Computed values

Formula, Symmetry, System, Functional, Remark, Result
PbSi3, P-4m2, "Al substituting for Pb, 1 in 8", LAK, -, density of states within about 0.4 eV of the Fermi level 0.193 states/eV per atom
Y2CI2, R-3m, -, LDA, -, hole mass (harmonic mean over directions) 0.419 m_e
MnAu2Sn6, Immm, -, r2SCAN, -, lattice constant a 4.493 Å; lattice constant b 6.620 Å; lattice constant c 14.85 Å; density 8.729 g/cm³; mean distance to the nearest neighbour 2.847 Å; shortest distance between two atoms 2.846 Å
BaSrSi, Pnma, "Ca substituting for Ba, 1 in 8", r2SCAN, -, lattice constant a 8.478 Å; lattice constant b 5.229 Å; lattice constant c 9.614 Å; mean distance from the doped site to its nearest neighbour 3.132 Å; change in volume per atom -1.780 %
CrCu2Se4, -, 2D sheet, SCAN+rVV10, -, ionization energy 5.1 eV
Mn2RbCsBr6, P-6m2, -, r²SCAN+rVV10, not the ground state, volume 31 Å³/atom
PbZrO3, Imma, -, HISS, -, calculated widest gap near the Fermi level 3.652 eV; calculated gap between filled and empty levels 3.652 eV
In6SrBa4, P-6m2, "Ga_In defect (10-fold site), sublattice concentration 1/18", r2SCAN, -, substitution energy 0.2 eV
Sc3Se, Cmcm, -, TM, -, calculated band gap 0.0 eV
CuAl2-type Ta2Ni, I4/mcm, "Sn substituting for Ta, 1 in 16", r2SCAN, -, density of states within about 0.4 eV of the Fermi level 0.822 states/eV per atom
CrLiSe2, -, "(11-20)-oriented film, approximately 7 Å thick, {110} in cubic notation, with sodium replacing the outermost lithium", WC, -, work function 4.0 eV
Zn3HgSe2Te2, R3m, -, PBEsol, -, energy of formation -0.4 eV/atom